Computed values

We ran r²SCAN on tetragonal Cu₂Pt₂Y (space group #139) (remark: metallic, and in good metals electrons carry most of the heat) and found that its bulk over shear modulus is 4.13, its longitudinal sound speed is 3.99 km/s, its transverse sound speed is 1.71 km/s, its mean sound speed is 1.93 km/s, its Debye temperature is 222 K and its minimum lattice thermal conductivity is 0.62 W/(m K).
When GaAlSb2 (space group I-42d) is calculated with r2SCAN+rVV10, the gap slope with pressure is 46.8 meV/GPa, the calculated gap slope with log volume is -2.66 eV and the hydrostatic bulk modulus is 56.8 GPa.
We ran r²SCAN on UCo2P2 (space group P4/nmm) and found that its states at the Fermi level is 0.43 per eV per atom.
We ran r²SCAN on Pd4Ga3 (space group R-3) and found that its mean Bader charge (Pd) is -0.44 e and its mean Bader charge (Ga) is 0.59 e.
When monoclinic BaSe₃ (space group #7) is calculated with r2SCAN+rVV10, the elastic constant (C11) is 33.4 GPa, the elastic constant (C12) is 23.7 GPa, the elastic constant (C13) is 21.5 GPa, the elastic constant (C22) is 35.3 GPa, the elastic constant (C23) is 23.5 GPa and the elastic constant (C33) is 51.3 GPa.
When monoclinic Sn₃In₂Ba (space group #12) is calculated with r²SCAN, the field gradient Vzz (Ba) is 2.79 ×10²¹ V/m², the field gradient's asymmetry (Ba) is 0.88, the quadrupole coupling size (Ba) is 15.9 MHz and the highest NQR line (Ba) is 8.93 MHz.
We ran r²SCAN on NbVB4 (space group Immm) and found that its largest spin moment within a sphere is 0.73 μB.
When Sc6Au2CO (space group Fm-3m) is calculated with r²SCAN, the field gradient Vzz (O) is 0.00 ×10²¹ V/m².
We ran r²SCAN on orthorhombic Au₂SrF₈ (space group #58) and found that its calculated band gap is 3.05 eV.
We ran r2SCAN+U on BiFeCr2O8 (space group C2/m) and found that its elastic constant (C44) is 120 GPa, its elastic constant (C55) is 82.8 GPa, its elastic constant (C66) is 34.5 GPa, its elastic constant (C15) is 3.7 GPa, its elastic constant (C25) is -2.5 GPa and its elastic constant (C35) is -1.4 GPa.
When orthorhombic SnNa₄Te₄ (space group #19) is calculated with r2SCAN+rVV10, the hole mass (along b) is 0.52 m_e, the hole mass (along a) is 6.1 m_e and the hole mass (along c) is 6.3 m_e.
We ran r²SCAN on Zr8RhPd3 (space group P4/mmm) and found that its bulk modulus is 132 GPa.
When orthorhombic ZrSc (space group #63) is calculated with r²SCAN, the quadrupole coupling size (Zr) is 24.4 MHz and the highest NQR line (Zr) is 6.73 MHz.
When K2PdH2F8 (space group P21/c) is calculated with r²SCAN, the energy above hull is 0.0 meV/atom, the cohesive energy is 3.48 eV/atom and the density is 3.11 g/cm³.
We ran r²SCAN on tetragonal GaZrY (space group #139) and found that its density is 5.82 g/cm³.
When SrCaMg2Ni (space group P4/mmm) is calculated with r²SCAN, the site moments (Sr) is 0.12 μB and the site moments (Ni) is 0.23 μB.
When triclinic Au₂Pd₆Mn (space group #2) is calculated with r²SCAN, the mean Bader basin volume (Mn) is 10.9 Å³, the mean Bader basin volume (Pd) is 15.6 Å³ and the mean Bader basin volume (Au) is 17.5 Å³.
When hexagonal Ga₃CoY₃Si₂ (space group #189) is calculated with r²SCAN, the net moment is 0.00 μB/atom.
We ran r²SCAN on monoclinic PbAgAsS₃ (space group #14) and found that its band centre from the valence band top (filled shells, As 4s) is -10.65 eV, its electrons per atom (filled shells, As 4p) is 2.8, its electrons per atom (filled shells, S 3p) is 4.6 and its band centre from the valence band top (filled shells, S 3p) is -2.72 eV.
When LiRuF6 (space group R-3) is calculated with r²SCAN, the elastic constant (C15) is -1.0 GPa.
When Ra(OH)2·H2O (space group Pmc21) is calculated with r2SCAN+rVV10, the electron mass within layers is 0.42 m_e, the electron density of states mass is 0.41 m_e, the effective density of conduction states at 300 K is 6.6e+18 per cm³, the distance to the next conduction band is 1.56 eV, the hole mass is 1.8 m_e and the hole mass within layers is 1.4 m_e.
We ran r²SCAN on Rh3S8 (space group R-3) and found that its mean Bader basin volume (Rh) is 14.2 Å³ and its mean Bader basin volume (S) is 17.7 Å³.
We ran r²SCAN on anti-rutile Ti₂N and found that its states at the Fermi level per eV per atom of its element (Ti 3d) is 0.62 and its states at the Fermi level per eV per atom of its element (N 2p) is 0.053.
We ran r²SCAN on Pd8AgBi2 (space group C2/m) and found that its nearest neighbours (Pd–Bi) is 2.70 Å, its nearest neighbours (Pd–Pd) is 2.74 Å and its nearest neighbours (Pd–Ag) is 2.78 Å.